monoclinic PbSn3In4Te4 [Pm] | r2SCAN+D3(BJ) | ⟨d⟩ from the Sn site to its 4 NNs: 2.789 Å
Sn [C2/m] | r2SCAN | ⟨d⟩ from the Sn site to its 4 NNs: 2.847 Å
monoclinic SnCu2SeS2 [Cc] | PBEsol | ⟨d⟩ from the Sn site to its 4 NNs: 2.511 Å
monoclinic SnSr2Ba2GeS8 [Pm] | HSE06 | ⟨d⟩ from the Sn site to its 4 NNs: 2.364 Å